When NiPd7B4 (Cm) (-1.6% uniaxial deformation along [001]) is calculated with SOGGA, the density of states within about 0.4 eV of the Fermi energy is 0.294 states/eV per atom.
We ran HSE06 on VMo3B4 (Cmc21) (Cmc21 order with 40% unlike pairs) and found that its density of states within about 0.4 eV of the Fermi energy is 0.394 states/eV per atom.
When Zr2WTiTe8 (C2/m) (-4.5% biaxial strain in the (100) plane, other dimensions held) is calculated with LDA, the density of states within about 0.4 eV of the Fermi energy is 0.563 states/eV per atom.
We ran LDA on HfTi2N3 (C2/m) (+0.5% isotropic strain within the (010) plane) and found that its density of states within about 0.4 eV of the Fermi energy is 0.376 states/eV per atom, its strain-induced change in total energy is 1.126 meV/atom and its half-trace of the in-plane stress tensor (compression negative) is 3.479 GPa.
When Zr8Ir5RhPd2 (Cm) (on the lattice of Zr8Ir5RhCo2) is calculated with HSE06, the density of states within about 0.4 eV of the Fermi energy is 0.527 states/eV per atom.
When La3Ni2O6 (I4/mmm) is calculated with PBEsol, the density of states within about 0.4 eV of the Fermi energy is 0.487 states/eV per atom.
When Ba2AgB2Se6 (C2/m) is calculated with PBEsol, the density of states within about 0.4 eV of the Fermi energy is 0.203 states/eV per atom.
We ran PBEsol on U2RuGa8 (P4/mmm) (+2.4% uniaxial deformation along [001]) (remark: not the ground state) and found that its density of states within about 0.4 eV of the Fermi energy is 1.181 states/eV per atom, its near-E_F spin polarization is 36.62 %, its maximum local spin moment is 1.589 Bohr magnetons, its strain-induced change in total energy is 3.801 meV/atom and its axial stress under uniaxial loading (tensile positive) is 2.953 GPa.
When Pd2AuGa (P4_2/mmc) is calculated with r²SCAN, the density of states within about 0.4 eV of the Fermi energy is 0.304 states/eV per atom.
We ran r²SCAN on Ru4CoIr7 (C2) (-3.6% uniaxial strain along [010], other dimensions held) and found that its density of states within about 0.4 eV of the Fermi energy is 0.903 states/eV per atom, its strain-induced change in total energy is 43.02 meV/atom and its axial stress under uniaxial loading (tensile positive) is -29.77 GPa.
When Sr2Mg2ZnAu3Al4 (Cm) is calculated with PBEsol (remark: doubtful), the density of states within about 0.4 eV of the Fermi energy is 0.380 states/eV per atom.
When CeNiAlGa3 (Cmcm) (on the lattice of CeNiAlSi3) is calculated with HSE06 (remark: doubtful: it relaxed to a cell whose proportions differ from the given one's by over 8%), the density of states within about 0.4 eV of the Fermi energy is 0.624 states/eV per atom.
When PtTiNb2S8 (P3m1) (at 1.5 GPa) is calculated with HSE06+D3(BJ), the density of states within about 0.4 eV of the Fermi energy is 0.281 states/eV per atom.
We ran HSE06 on Ga2Al4N3As3 (P3m1) and found that its density of states within about 0.4 eV of the Fermi energy is 0.042 states/eV per atom.
When CsVSe2 (C2/c) (ferromagnetic) is calculated with PBEsol, the density of states within about 0.4 eV of the Fermi energy is 0.591 states/eV per atom, the near-E_F spin polarization is -11.50 % and the maximum local spin moment is 0.406 Bohr magnetons.
We ran PBEsol on TaNb6WC4 (P3m1) (+1% biaxial strain in the (0001) plane, other dimensions held) and found that its density of states within about 0.4 eV of the Fermi energy is 0.457 states/eV per atom, its strain-induced change in total energy is 5.118 meV/atom and its half-trace of the in-plane stress tensor (compression negative) is 5.795 GPa.
When Ti2PtAl3 (P6_3/mmc) is calculated with LDA, the density of states within about 0.4 eV of the Fermi energy is 0.981 states/eV per atom and the maximum local spin moment is 0.000 Bohr magnetons.
We ran vdW-DF-cx on AgBiTe2 (R-3m) (initially R-3m) and found that its density of states within about 0.4 eV of the Fermi energy is 0.223 states/eV per atom.
We ran r²SCAN on Cu3AsSe4 (Pc) and found that its density of states within about 0.4 eV of the Fermi energy is 0.599 states/eV per atom and its configurational energy (I-42m ordering taken as zero) is 46.75 meV/atom.
When TaTiPtAl3 (P-3m1) (P-3m1 ordered phase, 25% dissimilar pairs) is calculated with PBEsol, the density of states within about 0.4 eV of the Fermi energy is 0.673 states/eV per atom and the configurational energy (P63mc ordering taken as zero) is -9.601 meV/atom.
When La2Co2NiPt (Pmma) (Pmma ordered phase, 100% dissimilar pairs) is calculated with r²SCAN, the density of states within about 0.4 eV of the Fermi energy is 0.740 states/eV per atom, the near-E_F spin polarization is -26.79 %, the maximum local spin moment is 1.649 Bohr magnetons and the ΔE relative to the Pmma ordered structure (0% unlike pairs) is -51.36 meV/atom.
When Ga7N5P2 (I-4m2) is calculated with r²SCAN, the density of states within about 0.4 eV of the Fermi energy is 0.063 states/eV per atom.
When Ti3W3Al2C4 (P3m1) is calculated with PBEsol, the density of states within about 0.4 eV of the Fermi energy is 0.380 states/eV per atom.
When InGaSe2 (Fd-3m) is calculated with r2SCAN-L, the density of states within about 0.4 eV of the Fermi energy is 0.289 states/eV per atom.
When Ir2Ga5 (C2/c) is calculated with PBEsol, the density of states within about 0.4 eV of the Fermi energy is 0.196 states/eV per atom, the polycrystalline shear modulus in the Voigt-Reuss-Hill approximation is 68.32 GPa, the Young's modulus E in the Hill approximation is 174.0 GPa, the isotropic Poisson ratio (VRH) is 0.274, the isotropic aggregate V_P is 4.486 km s⁻¹ and the speed of sound (shear waves, polycrystal) is 2.505 km s⁻¹.
When TaTiW2 (P4_2/mmc) is calculated with r²SCAN, the density of states within about 0.4 eV of the Fermi energy is 1.145 states/eV per atom and the configurational energy (Fm-3m ordering taken as zero) is 10.34 meV/atom.
We ran AM05 on As9Se4S2 (P-1) and found that its density of states within about 0.4 eV of the Fermi energy is 0.323 states/eV per atom.
We ran PBEsol on SnCd5Se3TeS2 (Cm) (+1.5% shear, axes [010] and [100]) and found that its density of states within about 0.4 eV of the Fermi energy is 0.110 states/eV per atom, its strain-induced change in total energy is 0.561 meV/atom and its shear stress τ is 0.538 GPa.
When V2CrRh9 (P4/mmm) is calculated with r²SCAN, the density of states within about 0.4 eV of the Fermi energy is 0.835 states/eV per atom, the near-E_F spin polarization is 20.71 %, the polycrystalline shear modulus in the Voigt-Reuss-Hill approximation is 160.5 GPa, the Young's modulus E in the Hill approximation is 399.4 GPa, the stiffness matrix element C11 is 412.8 GPa and the stiffness matrix element C12 is 182.6 GPa.
When SrCa3MgIn3 (R-3m) (R-3m ordered phase, 50% dissimilar pairs) is calculated with PBEsol, the density of states within about 0.4 eV of the Fermi energy is 0.537 states/eV per atom, the maximum zone-centre vibrational frequency of the computational cell is 195.7 cm⁻¹ and the ΔE relative to the R3m ordered structure (50% unlike pairs) is 5.313 meV/atom.
When BeCu2PbSe4 (Ama2) (+3% shear, axes [010] and [001]) is calculated with PBEsol, the density of states within about 0.4 eV of the Fermi energy is 0.411 states/eV per atom, the strain-induced change in total energy is 1.555 meV/atom and the shear stress τ is 0.710 GPa.
When Cu2ZnSnS3Se (Cc) (+2% biaxial strain in the (001) plane) is calculated with SG4, the density of states within about 0.4 eV of the Fermi energy is 0.308 states/eV per atom, the strain-induced change in total energy is 4.876 meV/atom and the half-trace of the in-plane stress tensor (compression negative) is 2.030 GPa.